First-principles data

Cl1 Cr1 Po1 (#59) was studied in r²SCAN+rVV10, where its net magnetic moment equals 0.00 μB/atom.